First-principles data

KLaHf2O6 (No. 121), under uniaxial strain of -1.5% in the [001] direction
functional: GGA-PBEsol
energy relative to the unstrained cell: 2.991 meV/atom
uniaxial stress, positive in tension: -4.845 GPa

ordered In0.5Ga0.5As (No. 156), +1.5% isotropic strain within the (11-20) plane
functional: GGA-PBEsol
energy relative to the unstrained cell: 4.028 meV/atom
mean in-plane stress, positive in tension: 1.795 GPa